First-principles data

With r2SCAN, we obtain for an isolated Ta impurity in Ti₃Si (space group P6₃/mmc) a tantalum heat of solution of 0.48 eV, a ΔH_sol(Ta) at saturation of 0.53 eV and a V(cell with one Ta solute) − V(pristine cell) of 1.7 Å3.